DFT results

Calculations on the reaction AcOH → OAc* + H* (by O-H scission, opening one of the surface's Si-N bonds; AcOH = acetic acid) on amorphous Si3N4 with 4.3 NH2 and 4.3 NH per 100 Å² of surface (1.16 nm² cell, gas at 10 Pa) with transition-state theory on ωB97M-V//r2SCAN+rVV10 (remark: r2SCAN+rVV10 missed its lab check on sticking probabilities; its edge-sharing tetrahedra may be unusually reactive; one patch of a glass that a learned potential made; the slab has a lower form; with estimated vibrations) yield a log10 k_fwd (k_fwd in s⁻¹, adsorbed reactant) at 250 °C of 8.9. Calculations on the reaction [I]* + HfCp(NMe2)3 → NMe2* + [I]Hf(C5H5)(NMe2)2 (HfCp(NMe2)3 = (cyclopentadienyl)tris(dimethylamido)hafnium) at a full inhibitor layer of iodoethane (bound by EtI → C2H5* + I*; 1.7 per nm²) on amorphous HfO2 with 6.7 OH per 100 Å² of surface (1.19 nm² cell, gas at 10 Pa) with transition-state theory on optB88-vdW//r2SCAN+rVV10 (remark: not checked against measurements; from a constrained structure, not a true saddle; one patch of a glass that a learned potential made; with estimated vibrations) yield a log10 k_fwd (k_fwd in s⁻¹, adsorbed reactant) at 250 °C of -4.0. Calculations on the reaction O-H* + Mo(MeCp)(CO)2(NO) → O-Mo(CO)2(NO)* + MeCpH (Mo(MeCp)(CO)2(NO) = dicarbonyl(methylcyclopentadienyl)(nitrosyl)molybdenum) at a full inhibitor layer of acetic acid (bound by AcOH + OH* → C2H3O2* + H2O; 5.4 per nm²) on amorphous Al2O3 with 7.2 OH per 100 Å² of surface (1.11 nm² cell, gas at 10 Pa) with transition-state theory on HSE06-D3(BJ)//r2SCAN+rVV10 (remark: not checked against measurements; one patch of a glass that a learned potential made; the reference layer relaxed to a lower form; the slab has a lower form; with estimated vibrations) yield a log10 k_fwd (k_fwd in s⁻¹, adsorbed reactant) at 250 °C of -18.8. With transition-state theory on optB88-vdW//r2SCAN+rVV10, we obtain for the reaction [C4H9S]* + Hf(MeCp)2Me(OMe) → Me* + [C4H9S]Hf(MeCp)2(OMe) (Hf(MeCp)2Me(OMe) = methoxo(methyl)bis(methylcyclopentadienyl)hafnium) at a full inhibitor layer of butanethiol (bound by BuSH → C4H9S* + ½ H2; 5.7 per nm²), less one molecule per cell, on clean Ru(0001) (1.57 nm² cell, gas at 10 Pa) (remark: not checked against measurements; from a constrained structure, not a true saddle; with estimated vibrations) a log10 k_fwd (k_fwd in s⁻¹, adsorbed reactant) at 250 °C of -26.3.